DFT-r2SCAN run on Ir2PtAl3 (Cmmm) (remark: doubtful: the average over energy may be far from the value at the Fermi level itself, and can even change the other way) finished: near-Fermi-level density of states (DOS, window half-width ≈ 0.2 eV) = 0.182 states/eV per atom
HISS run on Y6NiGe2 (P-62m, #189), (10-10) in-plane biaxial strain of +2%, no out-of-plane cell relaxation finished: near-Fermi-level density of states (DOS, window half-width ≈ 0.2 eV) = 0.972 states/eV per atom
AM05 run on Hf3B2 (P4/mbm, #127) finished: near-Fermi-level density of states (DOS, window half-width ≈ 0.2 eV) = 0.949 states/eV per atom
WC run on InMnGe (P4/nmm, #129) finished: near-Fermi-level density of states (DOS, window half-width ≈ 0.2 eV) = 0.509 states/eV per atom, DOS spin polarization near EF = 30.77 %, maximum atom-resolved spin moment = 2.493 Bohr magnetons